First-principles data

amorphous SiO2 with 4.1 OH per nm², reaction (O)2Sn(NMe2)2* + H2O → (O)2Sn(NMe2)(OH)* + HNMe2 (co-reactant's ligand exchange; following O-H* + Sn(NMe2)4 → O-Sn(NMe2)3* + HNMe2 and then O-H* + O-Sn(NMe2)3* → (O)2Sn(NMe2)2* + HNMe2; the grafted Sn is bonded to two O of the surface), 1.45 nm² cell by HSE06-D3(BJ)//r2SCAN+rVV10 (remark: not checked against measurements; one patch of a glass that a learned potential made) → adsorption energy prior to reaction (negative values indicate binding) -0.65 eV, energy of the separated products relative to the separated reactants 0.00 eV, reaction energy at the best site found, after byproduct desorption and relative to the separated reactants -0.25 eV, ΔE (separated reactants → adsorbed products, before desorption) -1.42 eV, energy required to desorb the gaseous product 1.43 eV